Calculated properties

BiCoO [R$\bar{3}$m] by PBEsol -> magnetic moment 0.8 μB/atom